Simulation summary

r²SCAN (VASP) gives Ti on B's site at the coherent twin boundary on (111) in BAs [F-43m] (a rotation twin, charge +1) a Bader charge on Ti at the site closest to the fault plane of 1.4 e, a closest titanium–arsenic contact at the position nearest the plane of the fault of 2.324 angstrom, an off-site shift Δr(Ti) at the site closest to the fault of 0.98 angstrom, a Q_Bader(Ti), far from the fault of 1.4 e, a smallest titanium–arsenic separation well away from the fault of 2.329 angstrom and an off-center displacement of Ti far from the fault of 0.92 angstrom.
r²SCAN on r²SCAN+rVV10 geometries gives a surface Ti atom (bonded to 8 Si, and to Cl and Mo of the adsorbate; 0.1 Å above the adsorbate-free surface's top heavy atom) beside reacted MoOCl4 (split into Cl2Mo (on Si and Ti), O (on Si and Ti) and 2 × Cl (on Ti)) on clean (001)-oriented C54 TiSi2 surface (areal coverage of 0.64 per square nanometer) (remark: the thin slab distorts; the surface is metastable, as it has a lower form; other products may be lower) a ground-state Bader charge of Ti of 1.35 e and a Bader charge on Ti in the core-hole state, including the charge of the hole of 0.95 e.
r²SCAN on r²SCAN+rVV10 geometries gives a surface Ti atom (bonded to 5 O, and to Cl of the adsorbate; 0.8 Å below the adsorbate-free surface's top heavy atom) beside reacted SiH2Cl2 (split into ClH2Si (on O and Ti) and Cl (on Ti)) on bare anatase-phase TiO2 (101) substrate (areal coverage of 0.86 per square nanometer) (remark: other products may be lower) a ground-state Bader charge of Ti of 2.28 e and a Bader charge on Ti in the core-hole state, including the charge of the hole of 2.08 e.
r²SCAN predicts that substitutional Re on the Ti site in tetragonal SrTiO3 (charge +3, atom: Ti with 6 O at 1.92 to 2.00 Å, 5.5 Å from the defect) has a ground-state Bader charge of Ti of 2.31 e and a Ti Bader charge variation ΔQ with respect to the perfect lattice of 0.02 e.
r²SCAN predicts that a Ti atom (bonded to 5 N at 2.02 to 2.17 Å and 1 O at 2.18 Å; bonded to the added O; 4.2 Å into the electrode from the electrode's outer plane) at O on N's site (4.2 Å into the electrode from the electrode's outer plane) in a stack of monoclinic HfO2(010) between TiN(001) electrodes (remark: one small model of the interface; the stack has a lower, rebuilt form) has a ground-state Bader charge of Ti of 1.81 e.